[PET-OMat-S (machine-learned potential)] cubic LiPdGa₂ (space group Fm3̄m): wavenumber of the lowest-lying optical phonon at the Brillouin zone centre (negative if imaginary) = 132.9 cm-1